Simulation summary

At the r²SCAN level, α-HoSF (temperature: 600 K) shows a median heat-carrier MFP of 9.6 nm, a median v<sub>g</sub> of heat-carrying phonons of 2.7 km/s and a τ<sub>median</sub> of heat-conducting phonons of 3.2 ps.

At the r²SCAN level, V<sub>2</sub>NaKO<sub>6</sub> [#15] (temperature: 300 K) shows a median heat-carrier MFP of 4.6 nm, a median v<sub>g</sub> of heat-carrying phonons of 2.5 km/s and a τ<sub>median</sub> of heat-conducting phonons of 1.8 ps.

According to r²SCAN, NaAlAsO<sub>4</sub>F [#15] (temperature: 600 K) has a median heat-carrier MFP of 8.6 nm, a median v<sub>g</sub> of heat-carrying phonons of 3.5 km/s and a τ<sub>median</sub> of heat-conducting phonons of 2.0 ps.

According to r²SCAN, rhombohedral UCaO<sub>4</sub> (temperature: 600 K) has a median heat-carrier MFP of 8.1 nm, a median v<sub>g</sub> of heat-carrying phonons of 3.0 km/s and a τ<sub>median</sub> of heat-conducting phonons of 3.1 ps.

According to r2SCAN+rVV10, VPt<sub>2</sub>S<sub>6</sub> [#2] (temperature: 300 K) has a median heat-carrier MFP of 28 nm, a median v<sub>g</sub> of heat-carrying phonons of 2.2 km/s and a τ<sub>median</sub> of heat-conducting phonons of 11 ps.

According to r²SCAN, TiAlCa<sub>2</sub>Si<sub>2</sub>O<sub>9</sub>F [#1] (temperature: 300 K) has a median heat-carrier MFP of 8.0 nm, a median v<sub>g</sub> of heat-carrying phonons of 3.7 km/s and a τ<sub>median</sub> of heat-conducting phonons of 2.0 ps.

According to r²SCAN, SmOF [R-3m] (at 600 K) has a median heat-carrier MFP of 12 nm, a median v<sub>g</sub> of heat-carrying phonons of 2.9 km/s and a τ<sub>median</sub> of heat-conducting phonons of 4.2 ps.

At the r²SCAN level, Ba5Ta4O15 [P-3m1] (at 600 K) shows a median heat-carrier MFP of 5.9 nm, a median v<sub>g</sub> of heat-carrying phonons of 2.4 km/s and a τ<sub>median</sub> of heat-conducting phonons of 2.8 ps.

At the r2SCAN+U level, alpha-MnO<sub>2</sub> (temperature: 600 K) shows a median heat-carrier MFP of 49 nm, a median v<sub>g</sub> of heat-carrying phonons of 4.5 km/s and a τ<sub>median</sub> of heat-conducting phonons of 9.8 ps.

At the r²SCAN level, BeZn<sub>3</sub>O<sub>4</sub> [#121] (temperature: 600 K) shows a median heat-carrier MFP of 41 nm, a median v<sub>g</sub> of heat-carrying phonons of 3.4 km/s and a τ<sub>median</sub> of heat-conducting phonons of 9.3 ps.

At the r2SCAN+rVV10 level, In<sub>2</sub>TeS<sub>4</sub> [#87] (temperature: 600 K) shows a median heat-carrier MFP of 23 nm, a median v<sub>g</sub> of heat-carrying phonons of 1.9 km/s and a τ<sub>median</sub> of heat-conducting phonons of 10 ps.

At the r2SCAN+rVV10 level, ScYSrTe<sub>4</sub> [#10] (temperature: 600 K) shows a median heat-carrier MFP of 10 nm, a median v<sub>g</sub> of heat-carrying phonons of 1.6 km/s and a τ<sub>median</sub> of heat-conducting phonons of 7.0 ps.

At the r2SCAN+U level, SrNi3(CO3)4 [R32] (at 300 K) shows a median heat-carrier MFP of 7.6 nm, a median v<sub>g</sub> of heat-carrying phonons of 2.6 km/s and a τ<sub>median</sub> of heat-conducting phonons of 2.8 ps.

According to r2SCAN+U, MnPO<sub>4</sub>F [#2] (temperature: 300 K) has a median heat-carrier MFP of 45 nm, a median v<sub>g</sub> of heat-carrying phonons of 3.8 km/s and a τ<sub>median</sub> of heat-conducting phonons of 10 ps.

At the r2SCAN+rVV10 level, Pt<sub>3</sub>CoO<sub>8</sub> [#166] (temperature: 300 K) shows a median heat-carrier MFP of 220 nm, a median v<sub>g</sub> of heat-carrying phonons of 3.7 km/s and a τ<sub>median</sub> of heat-conducting phonons of 46 ps.

At the r²SCAN level, ZnScInS4 [Imma] (at 300 K) shows a median heat-carrier MFP of 130 nm, a median v<sub>g</sub> of heat-carrying phonons of 2.8 km/s and a τ<sub>median</sub> of heat-conducting phonons of 37 ps.

At the r2SCAN+rVV10 level, YSbS3 [P21/m] (at 600 K) shows a median heat-carrier MFP of 16 nm, a median v<sub>g</sub> of heat-carrying phonons of 2.4 km/s and a τ<sub>median</sub> of heat-conducting phonons of 6.4 ps.

According to r²SCAN, BeZn<sub>3</sub>S<sub>4</sub> [#160] (temperature: 300 K) has a median heat-carrier MFP of 160 nm, a median v<sub>g</sub> of heat-carrying phonons of 2.9 km/s and a τ<sub>median</sub> of heat-conducting phonons of 50 ps.

According to r²SCAN, half-Heusler BiPdHo (temperature: 300 K) has a median heat-carrier MFP of 36 nm, a median v<sub>g</sub> of heat-carrying phonons of 1.8 km/s and a τ<sub>median</sub> of heat-conducting phonons of 15 ps.

At the r2SCAN+rVV10 level, BaSb2S4 [P21/c] (at 300 K) shows a median heat-carrier MFP of 23 nm, a median v<sub>g</sub> of heat-carrying phonons of 1.8 km/s and a τ<sub>median</sub> of heat-conducting phonons of 11 ps.

At the r2SCAN+rVV10 level, BiSr<sub>3</sub>As [#59] (temperature: 300 K) shows a median heat-carrier MFP of 3.4 nm, a median v<sub>g</sub> of heat-carrying phonons of 1.3 km/s and a τ<sub>median</sub> of heat-conducting phonons of 3.1 ps.

According to r²SCAN, Heusler GaMnCo<sub>2</sub> (temperature: 600 K) has a median heat-carrier MFP of 13 nm, a median v<sub>g</sub> of heat-carrying phonons of 2.8 km/s and a τ<sub>median</sub> of heat-conducting phonons of 4.7 ps.

According to r²SCAN, Mg6CdZnO8 [P4/mmm] (at 300 K) has a median heat-carrier MFP of 48 nm, a median v<sub>g</sub> of heat-carrying phonons of 4.4 km/s and a τ<sub>median</sub> of heat-conducting phonons of 8.7 ps.

At the r2SCAN+rVV10 level, PdBr<sub>2</sub> [#15] (temperature: 600 K) shows a median heat-carrier MFP of 3.6 nm, a median v<sub>g</sub> of heat-carrying phonons of 1.3 km/s and a τ<sub>median</sub> of heat-conducting phonons of 2.6 ps.